Calculated properties

1. hexagonal Al1 Ga2 N2 P1 [P63mc, #186], Hg incorporated on the Ga sublattice (Hg_Ga) (3-fold site), 6.25% Hg: HSE06 density of states within about 0.4 eV of the Fermi level 0.047 states/eV per atom
2. Ti2W5C3N4 [P3m1], O substituting for N (site 3 of 4), 25% O: optB88-vdW density of states within about 0.4 eV of the Fermi level 0.394 states/eV per atom
3. cubic Mg1 Pt6 Zn1 [Fm-3m, #225]: LDA density of states within about 0.4 eV of the Fermi level 0.744 states/eV per atom, shear modulus (Hill average) 92.91 GPa, Young's modulus (Hill average) 247.6 GPa, Poisson's ratio (Hill average) 0.333, longitudinal speed of sound in a polycrystal 4.531 km/s, transverse speed of sound in a polycrystal 2.270 km/s
4. orthorhombic Ge9 Sn5 [Imm2, #44]: r2SCAN density of states within about 0.4 eV of the Fermi level 0.070 states/eV per atom
5. tetragonal Au1 In2 Pd1 [P4/mmm, #123], Pt incorporated on the Pd sublattice (Pt_Pd), 1 in 8: HSE06 density of states within about 0.4 eV of the Fermi level 0.222 states/eV per atom
6. tetragonal Ca1 Ni4 Sb2 [P42/mnm, #136]: r2SCAN density of states within about 0.4 eV of the Fermi level 0.846 states/eV per atom
7. η-Ti4Ni2O: HSE06 density of states within about 0.4 eV of the Fermi level 0.401 states/eV per atom, spin polarisation near the Fermi level 25.34 %, largest spin moment on one atom 0.557 μB
8. L10 VIr [P4/mmm], Ru substituting for V, 1 in 16: r2SCAN density of states within about 0.4 eV of the Fermi level 0.928 states/eV per atom
9. monoclinic Hf2 N3 Sr1 [C2/m, #12], Cl incorporated on the N sublattice (Cl_N) (4-fold site), 1 in 15: PBEsol density of states within about 0.4 eV of the Fermi level 0.256 states/eV per atom
10. tetragonal Ag1 Cu2 Zn3 [P4/mmm, #123]: PBEsol density of states within about 0.4 eV of the Fermi level 0.228 states/eV per atom
11. SnSi4C3Ge2 [P3m1], neutral Si-on-C antisite (next to 3 Si and 1 Sn), 30-atom cell: GFN1-xTB (tight binding) density of states within about 0.4 eV of the Fermi level 0.154 states/eV per atom
12. monoclinic Ga4 Pd8 Y1 [C2/m, #12], Hg incorporated on the Ga sublattice (Hg_Ga), 1 in 8: HSE06 density of states within about 0.4 eV of the Fermi level 0.319 states/eV per atom
13. cubic In2 Pt1 [Fm-3m, #225], Ta incorporated on the In sublattice (Ta_In), 6.25% Ta: r2SCAN (remark: doubtful: the k-mesh, or the interpolation on it, may be too coarse) density of states within about 0.4 eV of the Fermi level 0.460 states/eV per atom
14. cubic Ru1 Y1 Zn4 [F-43m, #216]: HSE06 density of states within about 0.4 eV of the Fermi level 0.378 states/eV per atom
15. Ba2Ag4Ga3Al [C222], In substituting for Ag (site 1 of 3), 1 in 12: HSE06 (remark: doubtful: the cells may differ in a second way, such as a distortion that only some of them made, so their differences needn't come from the stated change) density of states within about 0.4 eV of the Fermi level 0.452 states/eV per atom
16. Ti4Ru5Si [P4/mmm], neutral Ti-on-Ru antisite (site 1 of 3), 40-atom cell: r2SCAN+SOC density of states within about 0.4 eV of the Fermi level 0.354 states/eV per atom
17. rhombohedral Ir3 Y2 Zn1 [R-3m, #166]: r2SCAN-L density of states within about 0.4 eV of the Fermi level 0.701 states/eV per atom
18. Sc2VNi9 [P4/mmm], W substituting for V, 1 in 4: r2SCAN density of states within about 0.4 eV of the Fermi level 0.602 states/eV per atom
19. hexagonal TiS (titanium monosulfide) [P63/mmc, #194], Au incorporated on the Ti sublattice (Au_Ti), 1 in 18: rev-vdW-DF2 density of states within about 0.4 eV of the Fermi level 0.687 states/eV per atom
20. tetragonal Co1 Ge2 Ti1 [P4/nmm, #129]: vdW-DF-cx density of states within about 0.4 eV of the Fermi level 0.644 states/eV per atom
21. cubic Ba1 O12 W4 [Im-3m, #229]: OFR2 density of states within about 0.4 eV of the Fermi level 0.165 states/eV per atom
22. hexagonal Al1 Ga1 Sc1 [P-6m2, #187], Ta incorporated on the Sc sublattice (Ta_Sc), 1 in 12: r2SCAN+SOC density of states within about 0.4 eV of the Fermi level 0.336 states/eV per atom
23. rhombohedral C3 N1 Ti3 V1 [R3m, #160], neutral C-on-N antisite defect (C_N), 32-atom cell: SOGGA density of states within about 0.4 eV of the Fermi level 0.311 states/eV per atom
24. trigonal Pd2Si (palladium silicide) [P31m, #157], Re incorporated on the Si sublattice (Re_Si) (site 2 of 2), 1 in 9: PBEsol density of states within about 0.4 eV of the Fermi level 0.328 states/eV per atom
25. TaRuCu [I4mm], Mn substituting for Ru, 1 in 9: PBEsol density of states within about 0.4 eV of the Fermi level 0.478 states/eV per atom
26. cubic Co3 V1 [Pm-3m, #221], Ru incorporated on the vanadium sublattice (Ru_V), 1 in 8: PBEsol density of states within about 0.4 eV of the Fermi level 1.096 states/eV per atom
27. rhombohedral Au2 Pd1 Zn2 [R-3m, #166]: optB86b-vdW density of states within about 0.4 eV of the Fermi level 0.245 states/eV per atom
28. tetragonal Mo8 Ti1 [I4/mmm, #139], neutral missing Mo atom (V_Mo) (next to 6 Mo and 2 Ti), 27-atom cell: r2SCAN+rVV10 density of states within about 0.4 eV of the Fermi level 0.673 states/eV per atom
29. orthorhombic Au1 Pd1 Sr2 Zn2 [Pmc21, #26]: r2SCAN+D3(BJ) density of states within about 0.4 eV of the Fermi level 0.492 states/eV per atom, energy of mixing from SrPdZn and SrAuZn in the Pnma structure 4.051 meV/atom
30. tetragonal B2 Fe1 W2 [P4/mbm, #127]: LDA density of states within about 0.4 eV of the Fermi level 0.583 states/eV per atom, spin polarisation near the Fermi level -34.83 %, largest spin moment on one atom 1.395 μB
31. hexagonal Ag1 Ge1 Sc1 [P-6m2, #187], Al incorporated on the Ge sublattice (Al_Ge), 1 in 12: SG4 density of states within about 0.4 eV of the Fermi level 0.335 states/eV per atom
32. monoclinic La6 Pt1 Se5 [C2/m, #12], Zr incorporated on the La sublattice (Zr_La) (site 1 of 2), 1 in 18: PBEsol density of states within about 0.4 eV of the Fermi level 0.578 states/eV per atom